Crystal & Case & Theory & Remark & Charge-state transition level (0/-) under the CBM [eV] & Charge-state transition level (-/2-) under the CBM [eV] & Charge-state transition level (0/-) referenced to the VBM [eV] & Charge-state transition level (-/2-) referenced to the VBM [eV] \\
\hline
O interstitial in amorphous InGaZnO₄ (cooling rate 270 K/ps) & peroxide site, bond lengths at q = 0: O–Zn 1.91 and 1.98 Å on one end, O–Ga 1.91 Å and O–Zn 2.16 Å on the other & HSE06 & a learned potential made the glass; not checked against measurements, and a related check on crystals missed; a single hole may be bound too weakly; one site in one model & 0.63 & 1.46 & 2.00 & 1.16 \\